| Crystal | Symmetry | Case | Theory | Remark | Result |
|---|---|---|---|---|---|
| NbN | #225 | relaxed [111] tensile loading at a fixed hydrostatic pressure of −2 GPa, stress and strain measured from equilibrium at that pressure | DFT (r2SCAN) | in r2SCAN the structure is unstable, or nearly so, even before it's strained | true tensile stress (at 15% tensile strain) 25.2 GPa; true tensile stress (at 17.5% tensile strain) 32.2 GPa; true tensile stress (at 20% tensile strain) 40.0 GPa; true tensile stress (at 22.5% tensile strain) 48.1 GPa; true tensile stress (at 25% tensile strain) 56.2 GPa; true tensile stress (at 27.5% tensile strain) 63.8 GPa |
| Si | P63/mmc | hexagonal-diamond structure, in tension along [10-10], other stresses relaxed | DFT (PBEsol) | - | true tensile stress (at 1% tensile strain) 1.64 GPa; true tensile stress (at 2.5% tensile strain) 4.05 GPa; true tensile stress (at 5% tensile strain) 7.83 GPa; true tensile stress (at 7.5% tensile strain) 11.2 GPa; true tensile stress (at 10% tensile strain) 14.1 GPa; true tensile stress (at 12.5% tensile strain) 16.3 GPa |
| Fe | #229 | under [110] uniaxial tensile stress | DFT (r2SCAN) | functionals differ widely for this metal; past the first instability in PBEsol | true tensile stress (at 30% tensile strain) 36.2 GPa; true tensile stress (at 32.5% tensile strain) 36.4 GPa; true tensile stress (at 35% tensile strain) 36.2 GPa; true tensile stress (at 37.5% tensile strain) 35.6 GPa |
| Mo | #229 | ordered Ir-for-Mo substitution (1 per 16 Mo sites), Mo$_{15}$Ir cell in Pm-3m, no net charge, uniaxial-stress tension in [100], other stress components zero | RPBE | - | true tensile stress (at 1% tensile strain) 3.14 GPa; true tensile stress (at 2.5% tensile strain) 7.50 GPa; true tensile stress (at 5% tensile strain) 13.7 GPa; true tensile stress (at 7.5% tensile strain) 18.2 GPa; true tensile stress (at 10% tensile strain) 20.9 GPa; true tensile stress (at 11.2% tensile strain) 21.4 GPa |
| Ru | #194 | ordered P-for-Ru substitution (1 per 16 Ru sites), neutral Ru15P cell of symmetry Pm, in tension along [0001], other stresses relaxed | DFT (PBEsol) | the cell distorts with no load, and only one orientation of that was followed | true tensile stress (at 1% tensile strain) 4.43 GPa; true tensile stress (at 2.5% tensile strain) 10.7 GPa; true tensile stress (at 5% tensile strain) 20.4 GPa; true tensile stress (at 7.5% tensile strain) 28.4 GPa; true tensile stress (at 8.8% tensile strain) 31.3 GPa; true tensile stress (at 10% tensile strain) 33.3 GPa |
| ZrO2 | P42/nmc | tetragonal structure, in tension along [100], other stresses relaxed | DFT (PBEsol) | past the first instability in r2SCAN | true tensile stress (at 17.5% tensile strain) 22.2 GPa; true tensile stress (at 20% tensile strain) 22.4 GPa; true tensile stress (at 22.5% tensile strain) 23.8 GPa; true tensile stress (at 25% tensile strain) 25.1 GPa; true tensile stress (at 27.5% tensile strain) 26.1 GPa; true tensile stress (at 30% tensile strain) 26.8 GPa |
| VC | #225 | under [100] uniaxial tensile stress | RPBE | - | true tensile stress (at 1% tensile strain) 5.26 GPa; true tensile stress (at 2.5% tensile strain) 12.1 GPa |
| HfC | #225 | under [111] uniaxial tensile stress | RPBE | - | true tensile stress (at 1% tensile strain) 4.06 GPa; true tensile stress (at 2.5% tensile strain) 10.1 GPa; true tensile stress (at 5% tensile strain) 20.0 GPa; true tensile stress (at 7.5% tensile strain) 29.3 GPa; true tensile stress (at 10% tensile strain) 38.1 GPa; true tensile stress (at 12.5% tensile strain) 46.1 GPa |
| Pt | #225 | under [111] uniaxial tensile stress | DFT (PBEsol) | sensitive to the electronic smearing; past the first instability in r2SCAN | true tensile stress (at 20% tensile strain) 26.4 GPa; true tensile stress (at 22.5% tensile strain) 26.8 GPa; true tensile stress (at 25% tensile strain) 26.7 GPa; true tensile stress (at 27.5% tensile strain) 26.2 GPa; true tensile stress (at 30% tensile strain) 25.5 GPa |
| VSi$_2$ | #180 | C40-type structure, tensile axis [10$\bar{1}$0], uniaxial stress state | DFT (PBEsol) | - | true tensile stress (at 15% tensile strain) 26.6 GPa; true tensile stress (at 16.2% tensile strain) 26.7 GPa; true tensile stress (at 17.5% tensile strain) 26.6 GPa; true tensile stress (at 20% tensile strain) 25.8 GPa |
| CoAl | #221 | [111] tensile test at a constant confining pressure of 4 GPa, other stresses relaxed, stress and strain measured from the hydrostatically compressed state | DFT (r2SCAN) | run without spin, though a magnetic state lies lower at the highest stress | true tensile stress (at 30% tensile strain) 36.0 GPa; true tensile stress (at 32.5% tensile strain) 35.4 GPa |
| W | #229 | ordered P-for-W substitution (1 per 16 W sites), W$_{15}$P cell in Pm-3m, no net charge, uniaxial-stress tension in [100], other stress components zero | DFT (r2SCAN) | - | true tensile stress (at 1% tensile strain) 3.50 GPa; true tensile stress (at 2.5% tensile strain) 8.29 GPa; true tensile stress (at 5% tensile strain) 14.9 GPa; true tensile stress (at 7.5% tensile strain) 20.0 GPa; true tensile stress (at 10% tensile strain) 23.6 GPa; true tensile stress (at 12.5% tensile strain) 25.5 GPa |
| NaCl | Fm-3m | in tension along [111], other stresses relaxed | DFT (r2SCAN) | past the first instability in r2SCAN | true tensile stress (at 37.5% tensile strain) 11.8 GPa; true tensile stress (at 40% tensile strain) 12.1 GPa; true tensile stress (at 42.5% tensile strain) 12.3 GPa; true tensile stress (at 45% tensile strain) 12.5 GPa; true tensile stress (at 47.5% tensile strain) 12.6 GPa; true tensile stress (at 50% tensile strain) 12.7 GPa |
| HfN | #225 | under [111] uniaxial tensile stress | DFT (PBEsol) | - | true tensile stress (at 15% tensile strain) 46.9 GPa; true tensile stress (at 17.5% tensile strain) 54.3 GPa |
| Ge | Fd-3m | ordered alloy with Si on 1 of 16 Ge sites, neutral Ge15Si cell of symmetry R3m, in tension along [111], other stresses relaxed | DFT (PBEsol) | - | true tensile stress (at 1% tensile strain) 1.36 GPa; true tensile stress (at 2.5% tensile strain) 3.31 GPa; true tensile stress (at 5% tensile strain) 6.18 GPa; true tensile stress (at 7.5% tensile strain) 8.73 GPa; true tensile stress (at 10% tensile strain) 11.0 GPa; true tensile stress (at 12.5% tensile strain) 12.7 GPa |
| MoSi$_2$ | #180 | C40-type structure, tensile axis [2$\bar{1}$$\bar{1}$0], uniaxial stress state | DFT (r2SCAN) | treated as a metal, though r2SCAN gives it a small gap | true tensile stress (at 1% tensile strain) 3.86 GPa; true tensile stress (at 2.5% tensile strain) 9.15 GPa; true tensile stress (at 5% tensile strain) 16.4 GPa; true tensile stress (at 7.5% tensile strain) 22.3 GPa; true tensile stress (at 10% tensile strain) 26.7 GPa; true tensile stress (at 12.5% tensile strain) 29.8 GPa |
| RhAl | Pm-3m | in tension along [100], other stresses relaxed | DFT (PBEsol) | - | true tensile stress (at 1% tensile strain) 2.30 GPa; true tensile stress (at 2.5% tensile strain) 4.31 GPa; true tensile stress (at 5% tensile strain) 6.22 GPa; true tensile stress (at 7.5% tensile strain) 9.00 GPa; true tensile stress (at 10% tensile strain) 11.6 GPa; true tensile stress (at 12.5% tensile strain) 14.2 GPa |
| AlP | #216 | under [110] uniaxial tensile stress | DFT (PBEsol) | - | true tensile stress (at 1% tensile strain) 1.21 GPa; true tensile stress (at 2.5% tensile strain) 2.92 GPa; true tensile stress (at 5% tensile strain) 5.55 GPa; true tensile stress (at 7.5% tensile strain) 7.89 GPa; true tensile stress (at 10% tensile strain) 9.94 GPa; true tensile stress (at 12.5% tensile strain) 11.7 GPa |
| ZrN | Fm-3m | in tension along [221], other stresses relaxed | RPBE | - | true tensile stress (at 15% tensile strain) 37.0 GPa; true tensile stress (at 17.5% tensile strain) 39.7 GPa; true tensile stress (at 20% tensile strain) 41.5 GPa; true tensile stress (at 22.5% tensile strain) 42.7 GPa; true tensile stress (at 25% tensile strain) 43.3 GPa; true tensile stress (at 27.5% tensile strain) 43.6 GPa |
| Ni | #225 | under [100] uniaxial tensile stress | RPBE | past the first instability in PBEsol | true tensile stress (at 15% tensile strain) 22.4 GPa; true tensile stress (at 17.5% tensile strain) 24.8 GPa; true tensile stress (at 20% tensile strain) 26.9 GPa; true tensile stress (at 22.5% tensile strain) 28.6 GPa; true tensile stress (at 25% tensile strain) 30.0 GPa; true tensile stress (at 27.5% tensile strain) 31.1 GPa |
| Ni$_2$Al$_3$ | #164 | D5₁₃ structure, uniaxial tension along [0001], all other stress components relaxed | DFT (PBEsol) | - | true tensile stress (at 15% tensile strain) 21.2 GPa; true tensile stress (at 17.5% tensile strain) 22.3 GPa; true tensile stress (at 20% tensile strain) 22.7 GPa; true tensile stress (at 22.5% tensile strain) 22.7 GPa; true tensile stress (at 25% tensile strain) 22.3 GPa |
| ZnO | #186 | WZ structure, constant hydrostatic P = 8 GPa, tension ∥ [2$\bar{1}$$\bar{1}$0], other σ$_{ij}$ relaxed, σ and ε referenced to the hydrostatic state at P | DFT (PBEsol) | - | true tensile stress (at 17.5% tensile strain) -9.94 GPa |
| NiAl | Pm-3m | in tension along [210], other stresses relaxed | DFT (PBEsol) | past the first instability in r2SCAN | true tensile stress (at 30% tensile strain) 22.3 GPa; true tensile stress (at 32.5% tensile strain) 23.4 GPa; true tensile stress (at 35% tensile strain) 24.2 GPa; true tensile stress (at 37.5% tensile strain) 24.4 GPa; true tensile stress (at 40% tensile strain) 24.5 GPa; true tensile stress (at 42.5% tensile strain) 24.1 GPa |
| TaN | #189 | ε-phase, [0001] tension, all other stress components relaxed | DFT (PBEsol) | - | true tensile stress (at 1% tensile strain) 5.93 GPa; true tensile stress (at 2.5% tensile strain) 14.2 GPa; true tensile stress (at 5% tensile strain) 26.7 GPa; true tensile stress (at 7.5% tensile strain) 36.6 GPa; true tensile stress (at 10% tensile strain) 44.7 GPa; true tensile stress (at 12.5% tensile strain) 51.6 GPa |
| BAs | #216 | [111] tensile test at a constant confining pressure of 4 GPa, other stresses relaxed, stress and strain measured from the hydrostatically compressed state | DFT (r2SCAN) | - | true tensile stress (at 1% tensile strain) 3.61 GPa; true tensile stress (at 2.5% tensile strain) 8.66 GPa; true tensile stress (at 5% tensile strain) 16.3 GPa; true tensile stress (at 7.5% tensile strain) 22.6 GPa; true tensile stress (at 10% tensile strain) 27.5 GPa; true tensile stress (at 12.5% tensile strain) 31.0 GPa |